First-principles data

formula; symmetry; case; theory; result
Pb2FeNbO6; #225; -; PBEsol+DMFT; "largest lasting moment of a d shell in the paramagnet 4.677 μB; largest instantaneous moment of a d shell 4.707 μB"
VW2B2; P4/mbm; C substituting for B, 1 in 12; PBEsol+DMFT; "largest lasting moment of a d shell in the paramagnet 0.155 μB; largest instantaneous moment of a d shell 1.734 μB"
nickel(II) aluminate; #227; -; PBEsol+DMFT; "largest lasting moment of a d shell in the paramagnet 1.904 μB; largest instantaneous moment of a d shell 1.930 μB"
SrRhNiGa2; #119; (100) slab, 8.2 Å film; PBEsol+DMFT; "largest lasting moment of a d shell in the paramagnet 0.060 μB; largest instantaneous moment of a d shell 1.132 μB; mass enhancement of the quasiparticles 1.116"
Co2PtNi; P4/mmm; -; PBEsol+DMFT; "largest lasting moment of a d shell in the paramagnet 1.455 μB; largest instantaneous moment of a d shell 1.837 μB"
Cr2AgS4; #141; -; PBEsol+DMFT; "largest lasting moment of a d shell in the paramagnet 2.981 μB; largest instantaneous moment of a d shell 3.243 μB"
La2MoSTe4; #6; -; PBEsol+DMFT; "largest lasting moment of a d shell in the paramagnet 0.693 μB; largest instantaneous moment of a d shell 1.949 μB; mass enhancement of the quasiparticles 1.276"
Zr3VTe8; #166; Sb at the Te position (next to 1 V and 2 Zr), 1 in 16; PBEsol+DMFT; "largest lasting moment of a d shell in the paramagnet 2.118 μB; largest instantaneous moment of a d shell 2.593 μB"